Calculated properties

Q: What does HSE06 on r2SCAN geometries give for an O atom (bonded to 4 In; 3.94 Å from the defect) at an O vacancy holding one H (charge +1; as H on metal; the missing O was bonded to 4 In; nearest metals In at 2.0 Å, In at 2.3 Å, In at 2.6 Å, In at 2.7 Å and Ga at 3.4 Å) in amorphous phase of In-Ga-Zn-O with 10:1:1 cation stoichiometry (remark: such values missed their lab check; a learned potential made the glass)?
A: The ¹⁷O quadrupolar coupling constant C_Q is 2.48 MHz.

Task: estimate the LAK on r2SCAN geometries result for an O atom (neighbours Zn at 1.92 Å (which has 4 O), Zn at 2.08 Å (4 O), In at 2.14 Å (5 O), In at 2.15 Å (5 O); 3.33 Å from the defect) at an O vacancy (charge +2; the missing O was bonded to 3 In and 1 Zn; nearest metals Zn at 2.1 Å, In at 2.2 Å, In at 2.8 Å, In at 2.9 Å and Ga at 3.1 Å) in amorphous phase of In-Ga-Zn-O with 2:1:1 cation stoichiometry (remark: such values missed their lab check; a learned potential made the glass; includes a lasting rearrangement of the glass).
Answer: ¹⁷O quadrupolar coupling constant C_Q 2.17 MHz and η (EFG) 0.61

Q: What does LAK on r2SCAN geometries give for an O atom (bonded to 3 In; 2.93 Å from the defect) at an O vacancy holding one H (charge +1; as H on metal; the missing O was bonded to 1 In and 3 Zn; nearest metals Zn at 2.0 Å, Zn at 2.1 Å, Zn at 2.4 Å, In at 2.5 Å and In at 3.0 Å) in amorphous phase of In-Ga-Zn-O with 3:1:1 cation stoichiometry (remark: such values missed their lab check; a learned potential made the glass)?
A: The ¹⁷O quadrupolar coupling constant C_Q is 4.22 MHz.

Task: estimate the r2SCAN with semicore states result for an O atom (bonded to 1 In and 2 Zn at 1.87 to 2.02 Å) in amorphous phase of In-Ga-Zn-O with 2:2:1 cation stoichiometry (defect-free, quenched sample 1) (remark: such values missed their lab check; a learned potential made the glass).
Answer: ¹⁷O quadrupolar coupling constant C_Q 5.63 MHz